Calculated properties

According to HSE06 ΔSCF on r²SCAN+rVV10 geometries, a Hf atom (bonded to 4 N, and to 2 O of the surface) of intact adsorbed Hf(NMe2)4 on HfO₂(001) (monoclinic, clean surface) (surface coverage 0.95 nm⁻²) (remark: its lab check passed, but had no case like this; the surface is metastable, as it has a lower form; partly dissociated, with a bond stretched by over 18%; includes a rearrangement of the slab; its calibration, in a metal, may not carry over; less sure for a transition metal in a compound) has a Hf 4f7/2 core-level binding energy (CLBE, from the surface's pre-adsorption vacuum level, aligned to one measured peak) of 21.02 eV.